Simulation summary

1. clean m-ZrO2(-111) surface with an adsorbed Mo_4 cluster, lowest in energy among the heaped or upright isomers: r²SCAN+rVV10 d_min(Mo-Mo) in the cluster 2.19 angstrom, minimum distance to surface O atoms 2.13 angstrom, total Bader charge of the cluster 0.70 e, total Hirshfeld spin moment of the cluster 1.7 μB, adhesion energy relative to the free cluster frozen in its supported geometry (positive = bound) 6.40 eV